First-principles data

## the aqueous cleavage of the Si-H bond of SiH(SiH3)F-H (a cluster model of silicon) by F⁻, 3 further explicit waters, etchant at 1 mol/L, associative path
LC-ωPBE-D3(BJ)/SMD//B3LYP-D4 results
remark: this method missed its lab check
Gibbs energy of the reactant complex relative to the separated reactants (25 °C): 29.9 kJ/mol
Gibbs energy of the intermediate relative to the separated reactants (adduct, 25 °C): 5.9 kJ/mol
Gibbs energy of the second transition state relative to the separated reactants (Si-H breaks and H transfer, 25 °C): 97.9 kJ/mol
Gibbs energy of the product complex relative to the separated reactants (25 °C): -69.0 kJ/mol

## Si–C bond cleavage by aqueous NH2O⁻ in the low-k organosilicate cluster model Si(OH)F2-CH3, 3 further explicit waters, etchant at 1 mol/L, associative path
LC-ωPBE-D3(BJ)/SMD//B3LYP-D4 results
remark: this method missed its lab check
Gibbs energy of the reactant complex relative to the separated reactants (25 °C): -23.4 kJ/mol
Gibbs energy of the first transition state relative to the separated reactants (2 Si-O bonds form and H transfer, 25 °C): 74.8 kJ/mol
Gibbs energy of the intermediate relative to the separated reactants (adduct, 25 °C): 24.5 kJ/mol
Gibbs energy of the second transition state relative to the separated reactants (Si-C breaks and H transfer, 25 °C): 90.7 kJ/mol
Gibbs energy of the product complex relative to the separated reactants (25 °C): -120.8 kJ/mol